Compound, Space group, Theory, B_0 [GPa], expt.
AgDyO₂, R3̄m, r2SCAN, 119, -
Ba4Zr3S10, I4/mmm, r2SCAN+rVV10, 70, -
CaBiO3, R3, r2SCAN, 104, -
Magnéli phase V₉O₁₇, -, r2SCAN+U, 214, -
AuOsSc₂, Fm3̄m, r2SCAN, 148, -
ScIn3S6, R3, r2SCAN+rVV10, 87, -
Ga₄Mn, Im3̄m, r2SCAN, 89, -
In₃Pt₂Sc₃, P6̄2m, r2SCAN, 102, -
pyrite-type silicon diphosphide, -, r2SCAN, 120, SiP2 (phase not stated): bulk modulus = 128.4 GPa (298 K)
η-diiron carbide, -, r2SCAN+rVV10, 241, -
ScCoNiSi3, I4/mmm, r2SCAN, 157, -
SrCu2Sb2, P4/nmm, r2SCAN, 67, -
Hf₅Ge₃, P6₃/mcm, r2SCAN, 141, -
Ga₃Ti₁₀As₃, P6̄2m, r2SCAN, 137, -
YAgCr2O8, I-4, r2SCAN+U, 105, -
strontium pyroniobate, P1̄, r2SCAN, 79, -
PdTi₂ZrO, Cmcm, r2SCAN, 168, -
Ga₃LaSrO₇, Cmm2, r2SCAN, 108, -
Ni₈Co₃, C2/m, PBEsol, 234, -
yttrium cobaltite, Pnma, r2SCAN+U, 219, -
Al₄HgAs₄S, R3m, r2SCAN, 72, -
Li3Zn2Sn4, P63/mmc, r2SCAN+rVV10, 48, -
NbSb, Cmcm, r2SCAN, 136, -
germanium diselenide, Fd3̄m, r2SCAN, 46, -